DFT results

With DFT-PBEsol, we obtain for LaZn2Si2 (I4/mmm) a density of 5.99 g/cm^3 and a DOS at E_F of 0.37 per eV per atom.
Calculations on Pt₃YH₃ (No. 194) with DFT-r2SCAN yield a density of 13.17 g/cm^3, a signed distance to the hull of all other phases (positive above) of 112 meV atom⁻¹, an E_coh of 4.53 eV atom⁻¹ and a DOS at E_F of 0.125 per eV per atom.
Calculations on Mg₃LiNa₂Sb₃ (No. 174) with DFT-PBEsol yield a density of 3.53 g/cm^3.
With DFT-r2SCAN, we obtain for Zn₂Th (No. 194) a density of 9.32 g/cm^3, an E_coh of 3.28 eV atom⁻¹ and a DOS at E_F of 0.464 per eV per atom.
Calculations on SnPt₄B₂ (No. 140) with DFT-r2SCAN yield a density of 14.44 g/cm^3, a signed distance to the hull of all other phases (positive above) of 145 meV atom⁻¹, an E_coh of 5.69 eV atom⁻¹ and a DOS at E_F of 0.42 per eV per atom.
Calculations on PdLi₃Si₂ (No. 141) with DFT-r2SCAN yield a density of 3.92 g/cm^3, a signed distance to the hull of all other phases (positive above) of -28 meV atom⁻¹, an E_coh of 3.49 eV atom⁻¹ and a DOS at E_F of 0.20 per eV per atom.
With DFT-r2SCAN, we obtain for Os₃LaB₂ (No. 191) a density of 14.64 g/cm^3, a signed distance to the hull of all other phases (positive above) of 142 meV atom⁻¹, an E_coh of 7.07 eV atom⁻¹ and a DOS at E_F of 0.56 per eV per atom.
Calculations on bismuth monotelluride (BiTe) (No. 225) with DFT-r2SCAN yield a density of 8.26 g/cm^3, a signed distance to the hull of all other phases (positive above) of 174 meV atom⁻¹, an E_coh of 2.33 eV atom⁻¹ and a DOS at E_F of 0.72 per eV per atom. As measured, BiTe (tsumoite, P-3m1) has a density of 8.23 g/cm³ (calculated from X-ray cell).